Computed values

| formula | space group | system | theory | remark | average outward displacement of the defect's nearest neighbors [Å] | max. displacement of host atoms [Å] |
|---|---|---|---|---|---|---|
| TiNb₃Al₂C₂ | P3m1 | neutral Ti vacancy, 32 atoms per supercell | DFT (PBE) | - | 0.075 | 0.076 |
| Ti₂MoAl | Fm-3m | neutral Mo on the Al site, 32 atoms per supercell | DFT (PBEsol) | - | -0.084 | 0.084 |
| ZrTi₃O₈ | C222 | neutral Ti vacancy (site 2 of 2), 36 atoms per supercell | DFT (PBEsol) | - | 0.229 | 0.592 |
| InGaAl₂O₆ | R3 | neutral In on the Al site (site 2 of 2), 40 atoms per supercell | DFT (PBE) | - | 0.166 | 0.229 |
| Ge₆Si | C2/m | neutral Ge vacancy (site 5 of 6), 56 atoms per supercell | DFT (PBE) | - | -0.606 | 2.232 |
| Co₃NiSi₈ | Pmmm | neutral Si vacancy (next to 2 Co and 2 Ni), 24 atoms per supercell | DFT (PBEsol) | - | -0.104 | 0.115 |
| Ba2BiSb2 | C2/m | neutral Sb vacancy, 25-atom cell | DFT (PBEsol) | - | -0.083 | 0.506 |
| Cd3HgZn2Se6 | P3m1 | neutral Zn vacancy (site 1 of 2), 36-atom cell | DFT (PBE) | - | -0.004 | 0.269 |
| LiGaSiO₄ | C2/m | neutral Li vacancy, 28 atoms per supercell | r2SCAN meta-GGA | - | 0.055 | 0.076 |
| HfZr₄ | P-6m2 | neutral Zr on the Hf site, 40 atoms per supercell | r2SCAN meta-GGA | - | 0.006 | 0.013 |
| GeSe₂ (germanium(IV) selenide) | I-42d | neutral Se vacancy, 24 atoms per supercell | DFT (PBE) | - | -0.402 | 0.580 |
| Cd₂Zn₂S₃Se | P3m1 | neutral Se vacancy (next to 4 Cd), 48 atoms per supercell | DFT (PBEsol) | - | -0.559 | 0.587 |
| Ta₂O₅ (tantalum(V) oxide) | Pbam | neutral O vacancy (site 3 of 3), 28 atoms per supercell | DFT (PBE) | - | -0.236 | 0.469 |
| HfMo2 | Fd-3m | neutral Mo-on-Hf antisite, 24-atom cell | r2SCAN meta-GGA | - | -0.013 | 0.016 |
| FeCuIr₄Se₈ | F-43m | neutral Se vacancy (next to 1 Fe and 3 Ir), 28 atoms per supercell | DFT (PBE) | not the ground state | 0.052 | 0.207 |
| Mg₂GeSiO₆ | R3 | neutral Mg on the Si site, 40 atoms per supercell | DFT (PBE) | - | 0.209 | 0.263 |
| Au₂Bi | Fd-3m | neutral Au vacancy, 24 atoms per supercell | r2SCAN meta-GGA | - | -0.081 | 0.237 |
| Sb₂S₃ (antimony(III) sulfide) | C2/m | neutral Sb vacancy (5-fold site), 30 atoms per supercell | PBE+D3(BJ) | - | 0.067 | 0.893 |
| RuPdZnPb | P4mm | neutral Pb-on-Ru antisite, 32-atom cell | DFT (PBEsol) | - | 0.152 | 0.226 |
| GeSi₂ | I-4m2 | neutral Ge vacancy, 30 atoms per supercell | DFT (PBEsol) | - | -0.446 | 0.550 |
| WMoSe₄ | P-6m2 | neutral Se vacancy (next to 3 W), 24-atom supercell at +0.75% (0001) epitaxial strain | PBE+D3(BJ) | - | -0.077 | 0.094 |
| Sc₂Ge₂Te₅ | P-3m1 | neutral Sc vacancy, 36 atoms per supercell | rev-vdW-DF2 | - | 0.118 | 0.407 |
| Mg₃ZnO₄ | P4/mmm | neutral O vacancy (site 3 of 3), 32-atom supercell at +1.6% (001) epitaxial strain | DFT (PBE) | - | -0.026 | 0.275 |
| RuIr | P4/mmm | neutral Ir vacancy, 32-atom cell | DFT (PBE) | - | -0.025 | 0.035 |